Calculated properties

TASK run on an O vacancy near the interface of amorphous Al2O3 on amorphous InGaZnO4, 1.6 Å into the amorphous InGaZnO4 from interface 2, at a site bonded to 2 In + 2 Zn (remark: one site in one model; one charge is only metastable; the glass itself may hold the carrier; includes a wider rearrangement of the stack; not converged with the cell's size; a lower structure may be missing; the same calculation in HSE06 missed its lab check) finished: ε(+2/+1) − E_VBM, a-InGaZnO₄ = 2.50 eV
PBEsol (partly with r²SCAN force constants) + T-matrix and Boltzmann transport run on cubic indium monophosphide (F4̄3m), point defect Co_In, charge state -1, 3 unpaired electrons, free-carrier scattering neglected (remark: the same calculation in r2SCAN missed its lab check on dopants that give free carriers; the defect's scattering is probably a little low; leaves out scattering by the defect's spin or reorientation) finished: lattice thermal conductivity (LTC) with 1 × 10^17 defects/cm^3 at T = 300 K = 51.1 W/mK, phononic thermal conductivity at 300 K with 1 × 10¹⁸ defects per cubic centimeter = 50.5 W/mK, lattice heat conductivity for 1 × 10¹⁹ defects per cubic centimeter at 300 K = 45.8 W/mK, lattice thermal conductivity (LTC) with 1 × 10^20 defects/cm^3 at T = 300 K = 28.6 W/mK, phonon heat conductivity for 1 × 10²¹ defects per cubic centimeter at 300 K = 12.8 W/mK
PBEsol ΔSCF on r²SCAN+rVV10 geometries run on adsorbate-free Mo (110) facet, O atom (in MoO2; bonded to Mo, and to 2 Mo of the surface) of the adsorbed product of the step MoO2Cl* → MoO2* + Cl* (earlier: MoO2Cl2 dissociates at its bond to Cl), surface concentration Γ = 0.89 nm⁻² (remark: its lab check passed, but had no case like this; the product may have lower forms) finished: O 1s core-level binding energy relative to EF (calibrated against one experimental peak) = 530.51 eV
HSE06 (partly with r²SCAN force constants) + T-matrix and Boltzmann transport run on zinc-blende GeSi (F-43m), interstitial O, ordered model, neutral, 1e20 defects/cm³ (remark: the same calculation in r2SCAN missed its lab check; from a small supercell, whose images affect the defect strongly; the real, disordered material conducts heat much less well; rough, as an atom is too loosely held to be harmonic) finished: mean phonon-defect scattering rate τ⁻¹ at a frequency of 0.5 THz = 0.0036 ns⁻¹, mean phonon-defect scattering rate τ⁻¹ at a frequency of 1 THz = 16 ns⁻¹, mean phonon-defect scattering rate τ⁻¹ at a frequency of 1.5 THz = 0.88 ns⁻¹, mean phonon-defect scattering rate τ⁻¹ at a frequency of 2 THz = 13 ns⁻¹, mean phonon-defect scattering rate τ⁻¹ at a frequency of 3 THz = 47 ns⁻¹, mean phonon-defect scattering rate τ⁻¹ at a frequency of 4 THz = 41 ns⁻¹